Calculated properties

## VCo₉Al₂ intermetallic (P4/mmm, #123), neutral point defect Va_Al, 48-atom cell, μ_i = μ_i(pure element)
optPBE-vdW results
remark: doubtful: it includes the strain energy of another functional's geometry
formation enthalpy: 2.94 eV

## Cd₄Zn₄S₇Te (Pm, #6), neutral point defect Vac_Cd (site 4 of 4), 32-atom cell, μ_i = μ_i(pure element)
r2SCAN results
formation enthalpy: 3.65 eV

## Sr₂AuAl intermetallic (R3m, #160), neutral point defect Al_Au, 52-atom cell, μ_i = μ_i(pure element)
LDA results
remark: doubtful: it includes the strain energy of another functional's geometry
formation enthalpy: 1.13 eV

## FrSrF3 (Pm-3m), neutral Fr vacancy, 35-atom cell, from the pure elements
PBEsol results
formation enthalpy: 5.96 eV

## zirconium lead oxide Zr₃PbO₈ (I4̄2m, #121), neutral point defect Pbᵢ, 24-atom cell, μ_i = μ_i(pure element)
r2SCAN+rVV10 results
formation enthalpy: 5.83 eV

## niobium molybdenum chromium nitride Nb₂MoCrN₄ (C2/m, #12), neutral point defect Nᵢ, 32-atom cell, μ_i = μ_i(pure element)
HSE06 results
remark: doubtful: it includes the strain energy of another functional's geometry
formation enthalpy: 2.53 eV

## Ge₆STe₅ (Pm, #6), neutral point defect Vac_Ge (site 3 of 6), 24-atom cell, μ_i = μ_i(pure element)
r2SCAN results
remark: doubtful
formation enthalpy: 0.66 eV

## titanium tantalum silicide TiTaSi (P31m, #157), neutral point defect Ta_Ti, 27-atom cell, μ_i = μ_i(pure element)
SevenNet-l3i5 (machine-learned potential) results
formation enthalpy: 0.41 eV